DFT results

compound; symmetry; case; method; remark; result
surface reaction Ir(CH2CHCH2)(CH2CCH2)_ads → Ir(CH2CHCH2)_ads + CH2CCH2_ads over Ir(211); -; -; RPBE//rev-vdW-DF2; this method puts whole depositions too far uphill; reaction energy at infinite separation of the adsorbed species -0.39 eV
GaAs; -; arsenic vacancy (V_{As}), charge 0, spin 1/2, about Cs symmetry, nucleus: Ga with 4 As at 2.45 to 2.46 Å, 4.14 Å from the atom with the most spin, mean of 2 alike; PBEsol on HSE06 geometries; "this charge is never the stable one; the isotropic part lacks core polarization"; "⁶⁹Ga isotropic hyperfine coupling 150 MHz; anisotropic part (A∥ − a_iso)/2 of the ⁶⁹Ga hyperfine interaction 5.33 MHz"
water interstitial (H2O or 2 OH) in amorphous In-Ga-Zn oxide of atomic ratio In:Ga:Zn = 2:1:1; -; at a site beside a void where it rests at charge 0 as two hydroxyls, with O bonded to In at 2.15 Å, In at 2.18 Å, In at 2.45 Å, and O bonded to Zn at 1.95 Å, In at 2.11 Å, Fermi level at the conduction band minimum, against water vapour; r2SCAN; "a learned potential made the glass; not checked against measurements, and a related check on crystals missed; without dispersion; one site in one model"; charged-state formation energy (q = 0) -1.01 eV
I⁺ + In + 2e⁻ channel in the electron ionization of gas-phase InI; -; -; PBE0-D3(BJ)//ωB97X-D3(BJ); not checked against measurements; thermodynamic threshold (T = 0 K) 13.60 eV
adsorbed CF3CHO on Rh(111); -; -; r2SCAN+rVV10//rev-vdW-DF2; "the same calculation in rev-vdW-DF2 missed its lab check; the slab's lower magnetic state isn't used"; "chemisorption or physisorption energy (negative if bound) -1.63 eV; formation energy (gas-phase reference states: H2O, CH4, HF, H2) 3.55 eV"
Hf0.5Zr0.5O2 in the monoclinic P21/c phase; -; film constrained in plane to the (001) net of the polar phase, biaxially strained by -1%, own lowest-energy orientation, alloy modeled by one Hf16Zr16O64 SQS; r2SCAN+rVV10; -; "average Z*_Born(Hf) 5.19 e; average Z*_Born(Zr) 5.26 e; average Z*_Born(O) -2.61 e"
vitreous SiO2; -; reaction Si-O + H2S → Si-SH + H-O of one molecule with one Si-O bond, state: pre-reaction complex, site: one bond selected for low TS energy, length: 1.64 Å, attacked Si neighbours: 4 O, leaving O neighbours: 2 Si, bond angle at leaving O: 128°; r2SCAN+rVV10; a learned potential made the glass; "QTAIM charge of the attacked Si center 3.26 e; QTAIM charge of the leaving O atom -1.63 e; Bader charge of the molecule-derived S 0.05 e; partial charge (Bader) on the transferred H -0.02 e"
adsorbed AlH on Ru(0001); -; -; rev-vdW-DF2; -; "minimum bond length from adsorbed-species aluminum to surface ruthenium 2.48 angstrom; minimum bond length from adsorbed-species hydrogen to surface ruthenium 1.70 angstrom; aluminum–hydrogen bond length in the adsorbate 1.93 angstrom"
one adsorbed Ir atom on a (110)-oriented Cu substrate compressed by 3% along both in-plane directions; -; -; r2SCAN+rVV10; "not checked against measurements; the adatom is metastable, as it's lower once it enters or rearranges the surface; the adatom is partly embedded, or the surface buckles under it"; "surface migration energy by the hopping mechanism, easiest direction 0.354 eV; adatom migration barrier for hopping in the second most favorable direction 2.588 eV; E_exch, barrier for swapping with a top-layer atom 0.045 eV"
amorphous indium-gallium oxide (1:5 In:Ga); -; O atom (bonded to 3 Ga at 1.89 to 1.94 Å), quenched sample no. 1, free of defects; r2SCAN with semicore states; "such values missed their lab check; a learned potential made the glass"; ¹⁷O quadrupole coupling C_Q (eQV_zz/h) 4.38 MHz
pristine NiAl (110) facet; -; "surface Al atom (bonded to 6 Ni and 4 Al, and to W of the adsorbate; 0.1 Å above the adsorbate-free surface's top heavy atom) beside reacted W(CO)6 (split into C5O5W (on Al and Ni) and CO (on Ni)), θ = 1.08 nm⁻²"; r2SCAN+rVV10; other products may be lower; "d_min(Al–Ni) 2.45 angstrom; maximum bond distance r_max(Al–Ni) 2.58 angstrom; d_min(Al–Al) 2.85 angstrom; max. Al-Al bond distance 2.97 angstrom; interatomic distance of the Al-W bond (substrate to adsorbate) 2.83 angstrom"
β-Si3N4(0001) surface terminated with 6.0 OH nm⁻² and 6.0 NH nm⁻²; -; reaction O-H* + HfCp2Cl2 → O-Hf(C5H5)2Cl* + HCl (HfCp2Cl2 = dichlorobis(cyclopentadienyl)hafnium), 1.50 nm² surface unit cell; ωB97M-V//r2SCAN+rVV10; "not checked against measurements; the slab has a lower form"; "energy of the adsorbed products relative to the separated reactants -0.36 eV; overall energy change of reaction from isolated reactants to isolated products -0.04 eV; net reaction energy with reactants and products at infinite separation and the surface annealed -0.49 eV; by-product desorption energy 0.32 eV"
Si; Fd-3m; in shear on (110) along [1-10], other stresses relaxed; r2SCAN; -; "true shear stress τ at γ = 21% 8.99 GPa; true shear stress τ at γ = 24.5% 9.65 GPa; true shear stress τ at γ = 28% 10.1 GPa; true shear stress τ at γ = 31.5% 10.4 GPa; true shear stress τ at γ = 35% 10.5 GPa; true shear stress τ at γ = 38.5% 10.5 GPa"
YAG (Y3Al5O12); -; indium-on-aluminum substitution (In_{Al}), site 16a, first shell 6 × O at 1.92 Å on average, μ_i = μ_i(elemental); r2SCAN with HSE06 band edges; not checked against measurements; "defect formation energy E^f for a mid-gap Fermi level 4.28 eV; favoured charge state with the Fermi energy at the middle of the band gap 0.00 e"
the gas-phase reaction AsCl2(NHMe) → AsCl2 + NHMe; -; -; a collision-limit estimate on ωB97M-V//PBE0-D3(BJ); not checked against measurements; "maximum possible log10 k∞ at 200 °C, k∞ in s⁻¹ -10.7; maximum possible log10 k∞ at 300 °C, k∞ in s⁻¹ -5.6; maximum possible log10 k∞ at 400 °C, k∞ in s⁻¹ -2.0"
gaseous Ir(SiH3)(CO)4; -; name: tetracarbonyl(silyl)iridium; binary-encounter-Bethe (BEB) theory on Hartree-Fock orbitals with an ωB97M-V threshold; "not checked against measurements; Hartree-Fock's electronic state may differ from DFT's"; "maximum total EI cross section 19.0 Å²; electron energy E_max at peak ionization cross section 86 eV"